| compound | symmetry | system | theory | remark | result |
|---|---|---|---|---|---|
| Ag2CdSnS4 | I-42m | - | PBEsol | - | softest optical mode frequency at q = 0 (negative if unstable) 36.61 1/cm |
| ordered Mg0.25Hg0.125Zn0.625Se | No. 156 | -1.5% axial strain in the [11-20] direction | r²SCAN | without LO-TO splitting | highest optical phonon frequency at Γ 340 1/cm |
| CoGe2 | No. 225 | - | MACE-MPA-0 (machine-learned potential) | without LO-TO splitting | highest optical phonon frequency at Γ 216 1/cm |
| Ti2W | No. 139 | (001) biaxial strain, ε = -1.5% | HSE06 | - | calculated E_gap 0.00 eV |
| Cd5HgTe6 | No. 157 | - | r²SCAN | - | softest optical mode frequency at q = 0 (negative if unstable) 25.21 1/cm; mean phonon thermal conductivity κph at a temperature of 300 K 1.905 W/(m K); lattice thermal conductivity in the c direction at 300 K 2.135 W/(m K); isotropic average of the lattice thermal conductivity tensor at 300 K in the absence of isotopic disorder 1.913 W/(m K) |
| ordered Mg0.75Cd0.25Te | No. 215 | pressure: 1 GPa | PET-OMat-S (machine-learned potential) | - | mean phonon thermal conductivity κph at a temperature of 300 K 5.511 W/(m K); isotropic average of the lattice thermal conductivity tensor at 300 K in the absence of isotopic disorder 5.629 W/(m K) |
| MnPd2PtO6 | No. 65 | (001) biaxial strain, ε = -0.75% | LDA+U | - | magnetic moment per atom 0.48 μ_B/atom |
| rhombohedral Al4C3 | No. 166 | +3% [11-20] uniaxial strain, lateral dimensions fixed | RS-DDH | - | calculated direct band gap 2.813 eV |
| K2Li2HfTe4 | C222 | - | r²SCAN | - | E_form -1.18 eV/atom |
| PrIrPt | No. 74 | -3% axial strain in the [100] direction | r²SCAN | - | density of states within about 0.2 eV of the Fermi energy 0.862 states/eV per atom; spin polarization P close to the Fermi level 33.14 %; highest spin moment of any atom 1.986 μ_B; energy relative to the unstrained structure 11.33 meV atom⁻¹; uniaxial stress σ (positive in tension) -6.631 GPa |
| vacancy-ordered double perovskite Rb2TeBr6 | - | same cell size and shape as Cs2TeBr6 | r²SCAN | - | harmonic mean of the directional hole effective masses 1.789 mₑ |
| ordered LaYP0.5Sb0.5Bi | No. 10 | (100) biaxial strain, ε = -2.4% | PBEsol | - | average volume per atom 29.4 Å³ per atom |
| Zr5Mo | No. 12 | - | HISS | - | average volume per atom 22.2 Å³ per atom |
| Cd3STe2 | No. 44 | - | HSE06 | - | calculated E_gap 1.37 eV |
| K5AuI4 | No. 139 | - | PET-MAD-S 1.6+D3(BJ) (machine-learned potential) | - | G_VRH 7.23 GPa; Young's modulus (Voigt–Reuss–Hill average) 18.33 GPa; C11 22.71 GPa; C12 14.64 GPa; C13 2.07 GPa; C33 35.37 GPa |
| La2Hf2O7 | No. 12 | - | PBEsol | - | average volume per atom 17.8 Å³ per atom |
| Sr3Sc2O7 | No. 139 | - | PBEsol | - | average volume per atom 14.2 Å³ per atom |
| In3Al2N2P3 | No. 160 | +2.4% axial strain in the [1-100] direction | r²SCAN | - | cell parameter a 3.852 Å; length of lattice vector c 46.26 Å; theoretical density 4.425 g/cm3; average distance from each atom to its closest neighbor 2.218 Å; shortest Al–neighbor distance in the first coordination shell 1.869 Å; first-shell Al bond distance (max.) 2.357 Å |
| LuSeF | P4/nmm | - | r²SCAN | - | average ε∞ 6.224; directionally averaged long-wavelength refractive index 2.495 |
| Ga4PAs2Sb | I-4 | - | PET-OMAD-S (machine-learned potential) | without LO-TO splitting | highest optical phonon frequency at Γ 332 1/cm |
| MnAu2Ga | Fm-3m | +1.2% uniaxial strain along [110] | r²SCAN+rVV10 | - | density of states within about 0.2 eV of the Fermi energy 0.358 states/eV per atom; average vF 9.328 10⁵ m/s; spin polarization P close to the Fermi level -21.88 %; highest spin moment of any atom 4.208 μ_B |
| Cs2K2OAt2 | No. 139 | - | r²SCAN | - | calculated E_gap 1.54 eV |
| A15 Mo3Sn | - | (110) biaxial strain, ε∥ = +1.6%, ε⊥ = 0 | r²SCAN | - | density of states within about 0.2 eV of the Fermi energy 0.585 states/eV per atom; energy relative to the unstrained structure 13.41 meV atom⁻¹; direction-averaged in-plane stress σip (positive for tension) 7.814 GPa |
| WRh4 | No. 87 | - | WC | - | density of states within about 0.2 eV of the Fermi energy 1.202 states/eV per atom |